[r2SCAN] AgRb₅Sb₂ in R3̄m, rhombohedral, neutral antimony monovacancy, 32-atom simulation cell (remark: doubtful: the moment doesn't fit the electron count, so bands are partly filled on this k-mesh): calculated largest energy gap near the Fermi level = 0.873 eV, calculated energy gap between occupied and unoccupied states = 0.000 eV
[SevenNet-0 (machine-learned potential)] Ni3AgAl4 in R3m: G_VRH = 28.07 GPa, Young's modulus E in the Hill approximation = 77.37 GPa, C11 = 163.3 GPa, C12 = 98.34 GPa, C13 = 80.27 GPa, C33 = 126.3 GPa
[r2SCAN+D3(BJ)-ATM] Na3Ca3AlSb4 in P63mc, Lu substituting for Ca, 1 in 12 (remark: doubtful): net spin magnetisation per cell = 0.500 μB, largest single-site spin moment (m_max) = 0.105 μB
[LDA] MnPt₂Ta(100) surface in I4/mmm, tetragonal, thickness t = 3.9 Å: net magnetic moment μ = 1.0 μ_B/atom
[r2SCAN] Br₆CsSbSn(112̄0) surface in P312, trigonal, thickness t = 11.2 Å: VBM depth below vacuum = 6.5 eV
[PBEsol] rutile-type O₂Si(101) surface, thickness t = 9.0 Å: conduction band minimum below the vacuum level = 3.2 eV [lab value: O2Si (amorphous): electron affinity 0.9 eV (300 K, approximate)]
[HSE06] β-Si₂U in P6/mmm, hexagonal (remark: doubtful: it includes the strain energy of another functional's geometry): E_f = -0.5 eV atom⁻¹ [lab value: Si2U (phase not stated): formation enthalpy -31.1 kcal/mol (298 K)]
[r2SCAN] NiPt, (001) slab, slab thickness of about 8 Å: calculated bandgap = 0.0 eV
[PBEsol] GeLaNZn₂ in Cmcm, orthorhombic: E_f = -0.6 eV atom⁻¹
[SevenNet-0 (machine-learned potential)] AuCu2Sn3 in P-3m1, neutral Sn vacancy (site 1 of 3), 36-atom cell, from the pure elements: formation enthalpy = 1.2 eV
[vdW-DF-cx] AgCuScY(110) surface in P4mm, tetragonal, thickness t = 9.5 Å (remark: doubtful: it includes the strain energy of another functional's geometry): surface energy per unit area = 1.5 J m⁻²
[PBEsol] Ag₂GaGeSr(100) surface in I4mm, tetragonal, thickness t = 6.7 Å: vacuum work function = 3.8 eV
[WC] Mn₃TaTi₂(110) surface in P4/mmm, tetragonal, thickness t = 4.2 Å: calculated bandgap = 0.0 eV
[SCAN+rVV10] CSi₆ in R3m, rhombohedral, neutral interstitial silicon, 42-atom simulation cell: density of electronic states g(E) within roughly 0.4 eV on either side of the Fermi level = 0.121 states/eV per atom
[HSE06] CsBrF in I4/mmm: calculated bandgap = 4.0 eV
[r2SCAN] CoPt₂Rh₆, (100) slab, ca. 11 Å thick, in the ordered crystal's own setting, outermost Rh sites occupied by Ru: density of electronic states g(E) within roughly 0.2 eV on either side of the Fermi level = 1.205 states/eV per atom, spin polarization near the Fermi level = 5.92 %, largest single-site spin moment (m_max) = 2.269 μB
[TPSS] H₂Ra₂Te(101) surface in I4/mmm, tetragonal, thickness t = 8.5 Å: conduction band minimum below the vacuum level = 0.7 eV
[r2SCAN] Sn7Ge7Si2 in P3m1, neutral Ge vacancy (site 3 of 7), 48-atom cell: mean radial displacement of the defect's first coordination shell (positive outward) = -0.380 angstrom, maximum host-atom displacement Δr_max = 0.403 angstrom
[r2SCAN+rVV10] Hf₃MgPd₄ in P4/mmm, tetragonal, neutral hafnium antisite on the palladium site, 32-site supercell, all Δμ = 0 relative to the elemental phases (remark: doubtful: it includes the strain energy of another functional's geometry): formation enthalpy = 2.3 eV
[r2SCAN] Nb₅Se₄(001) surface in I4/m, tetragonal, thickness t = 5.1 Å (remark: doubtful): density of electronic states g(E) within roughly 0.2 eV on either side of the Fermi level = 0.576 states/eV per atom
[WC] orthorhombic LaYO3 in Pnma, (001) surface, 5.8 Å film (remark: doubtful: it includes the strain energy of another functional's geometry): surface energy per unit area = 1.2 J m⁻²
[PBEsol] MgY₃Zn₄ in R3̄m, rhombohedral: density of electronic states g(E) within roughly 0.4 eV on either side of the Fermi level = 0.637 states/eV per atom
[PBEsol+DMFT] Nb₂O₇Sr₃ in I4/mmm, tetragonal, neutral oxygen monovacancy (site 1 of 3), 24-atom simulation cell: maximum dynamically screened moment of a d shell in the paramagnetic state = 0.683 μB, max. instantaneous d moment = 1.649 μB
[r2SCAN] Al₅Co₄Fe(110) surface in P4/mmm, tetragonal, thickness t = 8.0 Å: density of electronic states g(E) within roughly 0.2 eV on either side of the Fermi level = 0.397 states/eV per atom, spin polarization near the Fermi level = -2.16 %, largest single-site spin moment (m_max) = 2.644 μB
[r2SCAN] SrMgLaIn in P4mm, (110) surface, 13.9 Å film: nearest-neighbor distance averaged over all atoms = 3.373 angstrom, film thickness (nucleus to nucleus) = 11.84 angstrom, shortest interatomic distance = 3.260 angstrom
[r2SCAN] ClGdH₂O₂ in P2₁/m, monoclinic, neutral gadolinium monovacancy, 24-atom simulation cell: net spin magnetisation per cell = 22 μB, largest single-site spin moment (m_max) = 6.929 μB
[SevenNet-l3i5 (machine-learned potential)] Cr₅MnRh₆ in Cmmm, orthorhombic (remark: not the ground state): E_f = -0.1 eV atom⁻¹
[SevenNet-l3i5 (machine-learned potential)] ZrTi2Co3Cu6 in Fmmm: polycrystalline transverse sound velocity = 1.736 km s⁻¹, Debye temperature from elastic wave velocities = 250.5 K
[SOGGA] kotulskite (PdTe) in P6₃/mmc, hexagonal, (101̄0) facet, thickness t = 10.8 Å: surface energy per unit area = 0.6 J m⁻²
[HSE06] Pb₄Se₂SnTe₃ in I4mm, tetragonal: calculated bandgap = 0.5 eV
[PET-OMAD-S (machine-learned potential)] GaGe₁₀Si₆Sn₇ in P1, triclinic, pair in the close arrangement: binding energy E_b of the defect pair (negative for attraction) = 0.205 eV
[revTPSS] MgGeN2 in I-42d, (110) surface, 8.3 Å film (remark: doubtful: it includes the strain energy of another functional's geometry): surface energy per unit area = 1.8 J m⁻²